formula; case; functional; remark; C 1s ΔBE relative to C bound to 3 H and C in gas-phase DMAI [eV]; initial-state part of the C 1s shift (relative to C bonded to 3 H and C in gaseous AlMe2(OiPr)) [eV]; final-state (screening) part of the C 1s shift (relative to C bonded to 3 H and C in gaseous AlMe2(OiPr)) [eV]
silanol-terminated SiO2 (α-cristobalite, (101) face) with 4.9 single ≡Si–OH sites per nm²; "C atom (in C4H10AlO4; bonded to 3 H and C; one of 2 alike) of the adsorbed product of the step O-AlMe(OiPr)* + O3 → O-Al(OiPr)(OOOMe)* (earlier: AlMe2(OiPr) monomer binds at O-H and loses Me as CH4), adsorbed at a surface density of 0.61 × 10¹⁴ per cm²"; r2SCAN ΔSCF on r2SCAN+rVV10 geometries; "not checked against measurements; the product may have lower forms"; -0.25; 0.44; -0.69